Computed values

crystal, theory, remark, result
"β-Al0.5In0.25Ga1.25O3–β-Ga2O3 heterointerface, (010) orientation, at the in-plane lattice constant of β-Al0.25In0.25Ga1.5O3", a dielectric-dependent hybrid + spin-orbit coupling, this method failed a lab check: barrier for holes, ΔEv (β-Al0.5In0.25Ga1.25O3 relative to β-Ga2O3) 0.0636 eV
"β-(AlxGa1−x)2O3 (x = 0.25)–β-(AlxGa1−x)2O3 (x = 0.375) heterointerface, (010) orientation, at the in-plane lattice constant of β-Al0.75Ga1.25O3", a dielectric-dependent hybrid + spin-orbit coupling, this method failed a lab check: barrier for holes, ΔEv (β-Al0.5Ga1.5O3 relative to β-Al0.75Ga1.25O3) 0.0505 eV
"SrZrO3–PbZrxTi1−xO3 (x = 0.25) heterointerface, (001) orientation, at the in-plane lattice constant of BiScO3", a dielectric-dependent hybrid + spin-orbit coupling, -, ΔEv (SrZrO3 relative to PbZr0.25Ti0.75O3) -1.41 eV; computed Eg(SrZrO3) 5.88 eV; computed Eg(PbZr0.25Ti0.75O3) 2.49 eV
ZnO/Cd0.0625Zn0.9375O on ZnO(10−10), HSE06 + spin-orbit coupling, this method failed a lab check: barrier for holes, ΔEv (ZnO relative to Cd0.0625Zn0.9375O) -0.0336 eV
"KTaxNb1−xO3 (x = 0.25)–SrxPb1−xHfO3 (x = 0.5) heterointerface, (001) orientation, at the in-plane lattice constant of Sr0.5Pb0.5HfO3", a dielectric-dependent hybrid + spin-orbit coupling, -, ΔEv (KTa0.25Nb0.75O3 relative to Sr0.5Pb0.5HfO3) -0.505 eV; computed Eg(KTa0.25Nb0.75O3) 2.82 eV; computed Eg(Sr0.5Pb0.5HfO3) 4.27 eV
"BaxPb1−xTiO3 (x = 0.5)–NaTaO3 heterointerface, (001) orientation, at the in-plane lattice constant of SrTiO3", a dielectric-dependent hybrid + spin-orbit coupling, -, ΔEv (Ba0.5Pb0.5TiO3 relative to NaTaO3) 1.39 eV; computed Eg(Ba0.5Pb0.5TiO3) 2.46 eV; computed Eg(NaTaO3) 4.45 eV
GaN/Al0.125Ga0.875N on Al0.5Ga0.5N(10−10), HSE06 + spin-orbit coupling, this method failed a lab check: barrier for holes, ΔEv (GaN relative to Al0.125Ga0.875N) 0.118 eV
"AgNbO3–PbSnO3 heterointerface, (001) orientation, at the in-plane lattice constant of KTa0.5Nb0.5O3", a dielectric-dependent hybrid + spin-orbit coupling, -, ΔEv (AgNbO3 relative to PbSnO3) 0.321 eV; computed Eg(AgNbO3) 2.24 eV; computed Eg(PbSnO3) 3.18 eV
"GaN–InxAl1−xN (x = 0.125) heterointerface, (0001) orientation, at the in-plane lattice constant of GaN", HSE06 + spin-orbit coupling, this method failed a lab check: barrier for holes, ΔEv (GaN relative to In0.125Al0.875N) 0.464 eV
Al0.1875Ga0.8125N/Al0.75Ga0.25N on GaN(0001), HSE06 + spin-orbit coupling, this method failed a lab check: barrier for holes, ΔEv (Al0.1875Ga0.8125N relative to Al0.75Ga0.25N) 0.278 eV
"ZnSe–AlxGa1−xAs (x = 0.9375) heterointerface, (110) orientation, at the in-plane lattice constant of Ge", HSE06 + spin-orbit coupling, -, ΔEv (ZnSe relative to Al0.9375Ga0.0625As) -0.541 eV; computed Eg(ZnSe) 2.32 eV; computed Eg(Al0.9375Ga0.0625As) 1.96 eV
In0.5625Al0.4375P/Ge on MgS0.5625Se0.4375(110), HSE06 + spin-orbit coupling, -, ΔEv (In0.5625Al0.4375P relative to Ge) -1.31 eV; computed Eg(In0.5625Al0.4375P) 2.17 eV; computed Eg(Ge) 0.281 eV